Compound	Method	Remark	Result
CuGaO2, doped with 10^19.65 cm⁻³ Mg, grown at 600 °C with anion share 0.6 and copper share 1	our DFT code (r2SCAN)	an upper limit	log10 of the compensating charge density in e/cm³ 12
WS2, doped with 10^20.7 cm⁻³ Nb, grown at 900 °C with anion share 0.8	VASP (PBEsol)	an upper limit	log10 of the compensating charge density in e/cm³ 12
crystal of BAs with beryllium doping of 10^19.3 per cm³, thermally annealed at 750 °C following 750 °C growth at anion share 1 under hydrogen at 10^−2 bar	our DFT code (r2SCAN)	an upper limit	log10 of the compensating charge density in e/cm³ 12
crystal of WSe2 with niobium doping of 10^19 per cm³, thermally annealed at 425 °C following 1000 °C growth at anion share 0.3 under hydrogen at 10^−3.5 bar	HSE06 defect energies with mass action	an upper limit	log10 of the compensating charge density in e/cm³ 12
10^15 cm⁻³ N-doped Cu2O from growth at 950 °C and anion share 0.5	our DFT code (r2SCAN)	-	log10 of the compensating charge density in e/cm³ 16.54; supersaturation of the dopant -0.463 eV
Ga-doped Ge (10^19.55 cm⁻³) grown at 900 °C	VASP (PBEsol)	an upper limit	log10 of the compensating charge density in e/cm³ 12
SnS, doped with 10^17.5 cm⁻³ Na, grown at 350 °C with anion share 1	VASP (PBEsol with hybrid band edges)	an upper limit	log10 of the compensating charge density in e/cm³ 12
GaAs, doped with 10^18.1 cm⁻³ Be, grown at 600 °C with anion share 0.42	our DFT code (r2SCAN)	an upper limit	log10 of the compensating charge density in e/cm³ 12
crystal of GeO2 with gallium doping of 10^15 per cm³, thermally annealed at 1100 °C following 1100 °C growth at anion share 1 under hydrogen at 10^0 bar	our DFT code (r2SCAN)	hydrogen from H2 or its compound with the anion, whichever gives it the lower chemical potential; an upper limit	log10 of the compensating charge density in e/cm³ 12
ZnTe, doped with 10^16.75 cm⁻³ P, grown at 700 °C with anion share 0.2	our DFT code (r2SCAN)	an upper limit	log10 of the compensating charge density in e/cm³ 12
10^17 cm⁻³ Li-doped SnO from growth at 400 °C and anion share 1	our DFT code (r2SCAN)	an upper limit	log10 of the compensating charge density in e/cm³ 12
B-doped diamond (C) with a dopant concentration of 10^18.75 cm⁻³, annealed at 575 °C after growth at 1700 °C and a hydrogen pressure of 10^−3 bar	VASP (PBEsol with hybrid band edges)	hydrogen from H2 or its compound with the anion, whichever gives it the lower chemical potential; an upper limit	log10 of the compensating charge density in e/cm³ 12